Simulation summary

1. Pt6SnPb5 (space group R32), -1.5% biaxial strain in the (0001) plane: DFT-PBEsol (remark: without LO-TO splitting) highest zone-center phonon 174 cm⁻¹
2. trigonal AlIn$_2$NP$_2$ (space group P3m1): rSCAN volume 20.2 Å³ per atom
3. rhombohedral ordered ZnSe$_{0.5}$Te$_{0.5}$ (space group R3m), +3% biaxial strain in (0001), no Poisson relaxation: r2SCAN0 calculated smallest direct gap 2.371 eV; vs experiment: unstrained ZnSe0.5Te0.5 (alloy, F-43m): band gap = 2.12 eV
4. tetragonal PdO (space group P42/mmc): DFT-HSE06 calculated band gap 0.89 eV; vs experiment: band gap = 1.0 eV
5. Pb5ZnSe2Te4 (space group P3m1): DFT-r2SCAN formation energy -0.40 eV per atom
6. AgSeO3 (space group P21/m), +4.5% biaxial strain in the (001) plane: MACE-MPA-0 (machine-learned potential) (remark: without LO-TO splitting) highest zone-center phonon 818 cm⁻¹
7. monoclinic ZnGeAsSb (space group Cc): DFT-PBEsol (remark: without LO-TO splitting) highest zone-center phonon 254 cm⁻¹
8. tetragonal NbHf$_2$Ge (space group P4/mmm): PET-OMAD-S (machine-learned potential) formation energy -0.37 eV per atom
9. orthorhombic ordered Be$_2$Zr$_{0.5}$Ti$_{0.5}$ (space group Immm): SOGGA density of states within about 0.2 eV of the Fermi level 0.544 states/eV per atom
10. monoclinic ordered CuIn$_{0.5}$Ga$_{0.5}$SeTe (space group C2), biaxial ε$_∥$ = +1.5%, (001) plane: DFT-r2SCAN lattice constant a 8.506 Å, lattice constant b 11.98 Å, lattice constant c 5.941 Å, density 5.687 g/cm³, mean distance to the nearest neighbour 2.514 Å, shortest distance from Se to its first shell of neighbours 2.435 Å
11. orthorhombic AlScMgO$_4$ (space group Imma): DFT-PBEsol volume 10.7 Å³ per atom
12. trigonal GaNaSTe (space group P$\bar{3}$m1): HSE06+D3(BJ) (remark: without LO-TO splitting) highest zone-center phonon 358 cm⁻¹
13. hexagonal ZnIrLa (space group P$\bar{6}$m2): r2SCAN+SOC density of states within about 0.2 eV of the Fermi level 0.478 states/eV per atom, mean Fermi velocity 3.922 10⁵ m/s
14. HfMoTi2N4 (space group Pmmm): r2SCAN+D3(BJ)-ATM (remark: doubtful: it includes the strain energy of another functional's geometry) formation energy -1.54 eV per atom
15. tetragonal Cu$_2$Rh (space group I4/mmm): DFT-HSE06 volume 12.5 Å³ per atom
16. trigonal Ca$_2$MgF$_6$ (space group P$\bar{3}$1m), under uniaxial strain of -3% in the [0001] direction: DFT-r2SCAN volume 13.2 Å³ per atom
17. rhombohedral Cu$_5$Rh (space group R32): DFT-r2SCAN resistivity times mean free path, ρλ (along c) 11.41 10⁻¹⁶ Ω m²
18. cubic GaAg$_2$Ce (space group Fm$\bar{3}$m): PBEsol+D3 formation energy -0.21 eV per atom
19. monoclinic ordered Ba$_{0.5}$Sr$_{1.5}$H$_3$Br (space group Cm): DFT-PBEsol (remark: doubtful) electron effective mass 0.51 electron masses
20. Hf2ZnN (space group P63/mmc), at 4.5 GPa: DFT-r2SCAN (remark: without LO-TO splitting) highest zone-center phonon 559 cm⁻¹
21. CaTi2Ir2 (space group I4/mmm), at 7.5 GPa: DFT-r2SCAN lowest optical phonon at the zone centre (negative if imaginary) 113.8 cm⁻¹
22. triclinic In$_5$AlSbAs$_5$ (space group P1): DFT-r2SCAN formation energy -0.22 eV per atom
23. Na2YSbS4 (space group P2/m): DFT-r2SCAN formation energy -1.47 eV per atom
24. AlBiO4 (space group Cmmm): DFT-PBEsol volume 11.3 Å³ per atom
25. rhombohedral Pb$_3$Sn$_2$Se$_2$Te$_3$ (space group R3m), uniaxially strained by -2.4% along [1$\bar{1}$00], zero transverse strain: DFT-HSE06 calculated smallest direct gap 0.523 eV
26. orthorhombic ordered Sn$_{0.75}$Ge$_{0.25}$O$_2$ (space group Cmmm): DFT-PBEsol volume 11.5 Å³ per atom
27. monoclinic InB$_2$NSb$_2$ (space group Cm): DFT-r2SCAN formation energy 0.19 eV per atom
28. Y2Sc4In2PN (space group I4/mmm): DFT-r2SCAN formation energy -1.06 eV per atom
29. orthorhombic ordered Cd$_{0.5}$Hg$_{0.25}$Zn$_{0.25}$Te$_{0.5}$Se$_{0.25}$S$_{0.25}$ (space group Pmm2): DFT-r2SCAN formation energy -0.54 eV per atom
30. monoclinic PdRb$_2$AsP (space group P2$_1$/m), biaxial ε$_∥$ = -1.2%, (001) plane: DFT-r2SCAN calculated smallest direct gap 1.114 eV
31. orthorhombic ordered LaGe$_{0.5}$Si$_{0.5}$ (space group Pmc2$_1$): rev-vdW-DF2 formation energy -0.81 eV per atom
32. thortveitite-type Sc$_2$Ge$_2$O$_7$, +3% biaxial strain in (100), no Poisson relaxation: DFT-HSE06 calculated smallest direct gap 5.924 eV